{"formula": "magnesium zirconium carbide (MgZr3C2)", "sg": "P63/mmc", "xc": "r2SCAN meta-GGA", "shear modulus [GPa]": 44, "Young's modulus [GPa]": 117}
{"formula": "Ag-Sn compound Ag4Sn", "sg": "P21/m", "xc": "r2SCAN+rVV10", "net magnetic moment [μB/atom]": 0.00}
{"formula": "CoNi6Al", "sg": "Fm-3m", "xc": "r2SCAN meta-GGA", "mean energy of a set of vacancies [eV]": 1.69}
{"formula": "scandium oxide (Sc5O7)", "sg": "C2/m", "case": "(311)-oriented surface", "xc": "r2SCAN+rVV10", "surface energy [J/m2]": 1.23}
{"formula": "Ti5Sn2N3", "sg": "R-3m", "xc": "r2SCAN meta-GGA", "density [g/cm³]": 6.48, "energy above competing phases [meV/atom]": 27, "cohesive energy [eV/atom]": 5.72, "states at Fermi level [per eV per atom]": 0.67}
{"formula": "ZnGe2O5", "sg": "Cmcm", "xc": "the study of doping limits (r2SCAN, against HSE06's band edges)", "n-type doping limit below the conduction-band bottom [eV]": -0.06, "p-type doping limit above the valence-band top [eV]": 1.57}
{"formula": "La3B2N3", "sg": "P2/m", "xc": "HSE06 hybrid DFT", "net magnetic moment [μB/atom]": 0.00}
{"formula": "scheelite-type ScVO4", "sg": "I41/a", "case": "Na on Sc's site", "xc": "the study of a defect in HSE06 (with r2SCAN's lattice and size correction)", "defect's donor level by HSE06, below the conduction-band bottom [eV]": 3.52, "defect's acceptor level by HSE06, above the valence-band top [eV]": 1.21, "defect's deepest level by HSE06, from the nearer band edge [eV]": 1.21}
{"formula": "neptunium tantalum oxide (NpTaO4)", "sg": "P2/c", "xc": "r2SCAN meta-GGA", "volume [Å³/atom]": 13.3}
{"formula": "Sm-Pd-Sn compound SmPdSn", "sg": "Pnma", "xc": "r2SCAN meta-GGA", "formation energy [eV/atom]": -0.99}
{"formula": "lithium nickel chromium oxide (Li3Ni4CrO8)", "sg": "C2/m", "xc": "r2SCAN meta-GGA", "volume [Å³/atom]": 8.6}
{"formula": "Ca8Mo15O29(TeO3)", "sg": "P1", "xc": "r2SCAN+U", "volume [Å³/atom]": 13.7}